DFT results

Within SevenNet-0 (machine-learned potential), BaSrTa<sub>2</sub>O<sub>6</sub> (Amm2, orthorhombic) is found to have a modulus of rigidity (Hill average) of 52.62 GPa and a VRH Young's modulus of 138.6 GPa.